First-principles data

When H bound to the Al vacancy in hexagonal AlCTi2 [P63/mmc, hexagonal] (H in 3-fold Ti coordination) is calculated with DFT-r2SCAN, the nearest H–Ti separation is 1.95 Å and the H offset from the closest perfect-lattice Al position (a vacancy) is 1.37 Å.

When H bound to the N vacancy in cubic titanium nitride (TiN) [Fm-3m, cubic] (H in 6-fold Ti coordination) is calculated with DFT-r2SCAN, the nearest H–Ti separation is 2.18 Å and the H offset from the closest perfect-lattice N position (a vacancy) is 0.00 Å.